Simulation summary

With ωB97X-D3(BJ), we obtain for an intermediate complex in the ligand exchange TiF4 + Al(CH3)3 → Ti(CH3)F3 + Al(CH3)2F in the gas phase (singlet, with both the old and the new bonds) a Al-F distance (bond that the reaction forms) of 1.77 Å and a Al-F Mayer bond order (bond that the reaction forms) of 0.63. Calculations on the gas-phase ligand-exchange TS for WF6 + Al(C2H5)3 → W(C2H5)F5 + Al(C2H5)2F (singlet path) with ωB97X-D3(BJ) yield a Al-F distance (forming bond) of 1.97 Å and a Al-F Mayer bond order (forming bond) of 0.31. Calculations on an intermediate of the gas-phase ligand exchange MoF6 + Al(CH3)2Cl → MoClF5 + Al(CH3)2F (singlet, with both the old and the new bonds) with ωB97X-D3(BJ) yield a Al-F distance (bond that the reaction forms) of 1.82 Å and a Al-F Mayer bond order (bond that the reaction forms) of 0.53. Calculations on gaseous AlFCl2 (name: dichlorofluoroaluminium) with ωB97X-D3(BJ) yield a Al-F distance of 1.638 Å, a Al-Cl distance (center to ligand) of 2.063 Å, a Cl-Al-Cl angle of 121 degrees and a Cl-Al-F angle of 119 degrees. Calculations on the product complex of the gas-phase ligand exchange ZrF4 + Al(CH3)2Cl → ZrClF3 + Al(CH3)2F (singlet) with ωB97X-D3(BJ) yield a Al-F distance (bond that the reaction forms) of 1.83 Å and a Al-F Mayer bond order (bond that the reaction forms) of 0.56. Calculations on gaseous AlF(NH2)2 (name: diamidofluoroaluminium) with ωB97X-D3(BJ) yield a Al-F distance of 1.658 Å, a Al-N distance (center to ligand) of 1.762 Å, a F-Al-N angle of 118 degrees and a N-Al-N angle of 124 degrees. Calculations on the product complex for the gas-phase ligand-exchange reaction AlF3 + AlI3 → AlF2I + AlFI2 (singlet) with ωB97X-D3(BJ) yield a Al-F distance (bond that the reaction forms) of 1.82 Å and a Al-F Mayer bond order (bond that the reaction forms) of 0.60. Calculations on the insertion channel of the gas-phase SiH2 + AlF3 reaction leading to Al(SiH2F)F2 with ωB97X-D3(BJ) yield a Al-F distance (reacting bond in the first reactant) of 1.64 Å, a Al-F Mayer bond order (reacting bond in the first reactant) of 1.15 and a Hirshfeld charge on the Al in the first reactant of 0.86 e. Calculations on gaseous AlFI2 with PBE0-D3(BJ) yield a Al-F distance (centre to ligand) of 1.638 Å, a Al-I distance (centre to ligand) of 2.44 Å, an intrinsic atomic orbital charge on the central Al of 0.93 e and a Bader charge on the central Al of 2.31 e. With ωB97X-D3(BJ), we obtain for the product complex for the gas-phase ligand-exchange reaction WF6 + Al(CH3)2Cl → WClF5 + Al(CH3)2F (singlet) a Al-F distance (bond that the reaction forms) of 1.83 Å and a Al-F Mayer bond order (bond that the reaction forms) of 0.55. Calculations on the gas-phase ligand-exchange TS for MoO2F2 + AlH(CH3)2 → MoH(O)2F + Al(CH3)2F (singlet path, step 2 of 2) with ωB97X-D3(BJ) yield a Al-F distance (bond that the reaction forms) of 1.73 Å and a Al-F Mayer bond order (bond that the reaction forms) of 0.78. Calculations on an intermediate complex in the ligand exchange NbF5 + AlH3 → NbHF4 + AlH2F in the gas phase (singlet, with both the old and the new bonds) with ωB97X-D3(BJ) yield a Al-F distance (bond that the reaction forms) of 1.80 Å and a Al-F Mayer bond order (bond that the reaction forms) of 0.61. Calculations on the exchange reaction MoF6(g) + Al(C2H5)3(g) → Mo(C2H5)F5(g) + Al(C2H5)2F(g) with ωB97X-D3(BJ) yield a Al-F distance (new bond in the second product) of 1.67 Å, a Al-F Mayer bond order (new bond in the second product) of 1.06 and a Hirshfeld charge on the Al in the second product of 0.63 e. Calculations on the product complex for the gas-phase ligand-exchange reaction MoF5 + AlH3 → MoHF4 + AlH2F (doublet) with ωB97X-D3(BJ) yield a Al-F distance (bond that the reaction forms) of 1.65 Å and a Al-F Mayer bond order (bond that the reaction forms) of 1.11. With ωB97X-D3(BJ), we obtain for the gas-phase ligand-exchange TS for WF6 + AlCl3 → WClF5 + AlCl2F (singlet path, step 1 of 2) a Al-F distance (bond that the reaction forms) of 1.92 Å and a Al-F Mayer bond order (bond that the reaction forms) of 0.43. With ωB97X-D3(BJ), we obtain for an intermediate complex in the ligand exchange TaF5 + Al(CH3)3 → Ta(CH3)F4 + Al(CH3)2F in the gas phase (singlet, with both the old and the new bonds) a Al-F distance (bond that the reaction forms) of 1.82 Å and a Al-F Mayer bond order (bond that the reaction forms) of 0.56. With ωB97X-D3(BJ), we obtain for the gas-phase IrF6···AlCl3 adduct formed prior to ligand exchange to IrClF5 and AlCl2F (quartet) a Al-F distance (bond that the reaction forms) of 1.82 Å and a Al-F Mayer bond order (bond that the reaction forms) of 0.65. Calculations on gaseous AlFI2⁻ (doublet, anion of: fluorodiiodoaluminium) with ωB97X-D3(BJ) yield a Al-F distance of 1.693 Å, a Al-I distance (center to ligand) of 2.588 Å, a F-Al-I angle of 107 degrees and a I-Al-I angle of 108 degrees. Calculations on the gas-phase ligand-exchange TS for WF6 + AlH3 → WHF5 + AlH2F (singlet path, step 1 of 2) with ωB97X-D3(BJ) yield a Al-F distance (bond that the reaction forms) of 2.01 Å and a Al-F Mayer bond order (bond that the reaction forms) of 0.30.